Computed values

Calculations on a surface Ru atom (bonded to 6 Al and 4 Ru, and to Ru of the adsorbate; 0.1 Å above the adsorbate-free surface's top heavy atom) beside intact adsorbed RuCp2 on clean RuAl(110) (θ = 1.00 nm⁻²) with r2SCAN ΔSCF on r2SCAN+rVV10 geometries (remark: its lab check passed, but had no case like this; partly dissociated, with a bond stretched by over 18%; at best metastable, as a reacted form is lower) yield a ΔBE(Ru 3d5/2) vs. the substrate peak of -0.11 eV, an initial-state component of the Ru 3d5/2 binding energy shift with respect to the substrate line of -0.02 eV and a ΔBE_final(Ru 3d5/2) vs. substrate peak of -0.09 eV.

With rev-vdW-DF2, we obtain for the band of the symmetric C-H stretch of CH3 bonded to Si (3 modes per cell) at the reacting site before the step SiMe3* → SiMe2* + Me* (earlier: SiMe3(NMe2) dissociates at its bond to NMe2) on Al(111) (clean) (cell covering 1.1 square nanometres) a mean internuclear distance r of the bonds taking part in the stretch of 1.104 Å.

With HSE06, we obtain for V_Si near the SiO<sub>2</sub>/4H-SiC(1-100) interface (distance to interface 1: 2.8 Å, within 4H-SiC, site coordination: 4 C) (remark: one site in one model; the defect moves or rebonds away from this site; this method missed its lab check) an E<sub>opt</sub>(+2 → +1) above E<sub>V</sub> of 4H-SiC of 1.55 eV, an E<sub>rel</sub> (q: +2 → +1, after the vertical transition) of 0.40 eV, an E<sub>opt</sub>(+1 → +2) above E<sub>V</sub> of 4H-SiC of 0.74 eV, an E<sub>rel</sub> (q: +1 → +2, after the vertical transition) of 0.41 eV and a mass-weighted distortion ΔQ (+2/+1) of 0.9 amu^½ Å.

Calculations on intact adsorbed SiH2Cl2 on AlN(10-10) with one NH<sub>2</sub> adsorbed at each top-layer Al site and one H at each top-layer N site (θ = 1.08 nm⁻²) with r2SCAN on r2SCAN+rVV10 geometries (remark: partly dissociated, with a bond stretched by over 18%) yield a vacuum level with the adsorbate relative to that of the adsorbate-free surface of 1.64 eV.

With PBEsol on r2SCAN geometries, we obtain for an O vacancy (3.9 Å into the orthorhombic Hf0.5Zr0.5O2 from the electrode's outer plane that the polarization points towards; nearest its centre are Hf at 1.9 Å, Zr at 2.0 Å and Hf at 2.1 Å) in a stack of TiN(111)/orthorhombic Hf<sub>0.5</sub>Zr<sub>0.5</sub>O<sub>2</sub>/TiN(111) stack with 5.6 additional O atoms per nm² (remark: atoms' shifts narrowly missed their lab check; one small model of the interface; the oxide has a head-to-head domain wall) a defect-induced O 1s XPS binding energy shift in the initial-state approximation for the one atom of the lower-valued of 2 types located 3.3 Å from the center of the defect of -0.09 eV, a defect-induced chemical shift of the oxygen 1s binding energy (initial state, one atom, higher-valued of 2 environments at 3.3 Å from the defect centre) of 0.04 eV, a defect-induced O 1s BE shift in the initial-state approximation (one atom, 3.4 Å from the defect center) of -0.02 eV, a defect-induced Hf 4f BE shift in the initial-state approximation (one atom, 3.6 Å from the defect center) of -0.02 eV and a defect-induced O 1s BE shift in the initial-state approximation (one atom, 3.6 Å from the defect center) of -0.21 eV.

With LAK on r2SCAN geometries, we obtain for an O atom (bonded to 1 In and 2 Ga; 3.37 Å from the defect) at an O vacancy (charge +2; the missing O was bonded to 1 In and 2 Ga; nearest metals Ga at 2.5 Å, In at 2.7 Å, In at 3.4 Å, Ga at 3.6 Å and Ga at 3.7 Å) in indium gallium oxide (amorphous, 1 In per 5 Ga) (remark: such values missed their lab check; a learned potential made the glass; includes a lasting rearrangement of the glass) a ¹⁷O quadrupole coupling C_Q (eQV_zz/h) of 4.80 MHz.

With HSE06 on r2SCAN geometries, we obtain for an O atom (of a hydroxyl; neighbours In at 2.23 Å (which has 6 O), In at 2.27 Å (6 O), In at 2.27 Å (6 O); H at 0.972 Å; 0.97 Å from the defect) at interstitial H (charge -1; as a hydroxyl; nearest metals In at 2.6 Å, In at 2.6 Å, Ga at 2.7 Å, In at 2.7 Å and Ga at 3.0 Å) in non-crystalline In–Ga–Zn oxide with [In]:[Ga]:[Zn] = 3:2:1 (remark: such values missed their lab check; a learned potential made the glass; it may ionize in a larger cell; metals trap two of the electrons, and in HSE06 such forms are almost never as stable as charge +1) a ¹⁷O quadrupole coupling C_Q (eQV_zz/h) of -5.07 MHz and a η (EFG) of 0.30.

Calculations on a vacancy–Hf defect pair (V<sub>N</sub>–Hf<sub>Si</sub>) in β-Si<sub>3</sub>N<sub>4</sub> (charge 0, spin 1/2, on the N site with 3 Si at a mean 1.73 Å, about Cs symmetry, nucleus: N with 3 Si at 1.72 to 1.73 Å, 3.82 Å from the atom with the most spin, mean of 2 alike) with r2SCAN on HSE06 geometries (remark: in a test radical the isotropic part was over 25% off the all-electron value) yield an a<sub>iso</sub>(¹⁴N) of 4.86 MHz and a dipolar hyperfine coupling T of ¹⁴N (A∥ = A<sub>iso</sub> + 2T) of 0.86 MHz.

Calculations on the reaction Ga (adatom) + In (top layer) → Ga (top layer) + In (adatom) (incorporation of an adatom) on clean InAs(110) (1.57 nm² cell) with HSE06-D3(BJ)//r2SCAN+rVV10 (remark: not checked against measurements) yield a ΔE of incorporation (negative = energetically favorable) of -0.40 eV.

With r²SCAN, we obtain for an In atom (bonded to 6 O; 2.15 Å from the defect) at an O vacancy (charge +2; the missing O was bonded to 1 In and 2 Ga; nearest metals Ga at 2.1 Å, In at 2.1 Å, Ga at 2.2 Å, Ga at 2.6 Å and Ga at 3.4 Å) in indium gallium oxide (amorphous, 1 In per 2 Ga) (remark: such values missed their lab check, which had only other elements; a learned potential made the glass) a ¹¹⁵In C_Q of -118 MHz and a η (EFG) of 0.74.

Calculations on substitutional Ni on the Mo site in molybdenite (MoS<sub>2</sub>) (P6<sub>3</sub>/mmc, hexagonal) with DD-RSH-CAM (remark: less sure for a partly filled d or f shell; a lower state may be missing; this method missed its lab check) yield an acceptor ionization energy (0/−) of 0.36 eV and a (0/−) level's depth below the conduction band minimum of 1.02 eV.

Calculations on a Mg–Mg defect pair (Mg<sub>Al</sub>–Mg<sub>Al</sub>) in theta-Al<sub>2</sub>O<sub>3</sub> (charge +1, spin 3/2, on the Al site with 4 O at a mean 1.77 Å and the Al site with 6 O at a mean 1.93 Å, about C1 symmetry, nucleus: Al with 6 O at 1.88 to 1.93 Å, 1.88 Å from the atom with the most spin) with HSE06 (remark: the isotropic part lacks core polarization) yield an aluminum-27 A-tensor principal value closest to zero of -5.90 MHz, an intermediate-magnitude principal value of the ²⁷Al hyperfine tensor of -7.11 MHz and a principal ²⁷Al hyperfine coupling of largest magnitude of -7.39 MHz.